Simulation summary

According to r2SCAN+rVV10, the reaction CBr4(g) → CBr3* + Br* (dissociative adsorption; CBr3 goes to the P atom and Br to the In atom) at two bonded surface atoms (bare In and bare P) on clean InP(110) surface (1.47 nm² cell) has a length of the new C-P bond in the product of 1.87 Å and a length of the new Br-In bond in the product of 2.52 Å.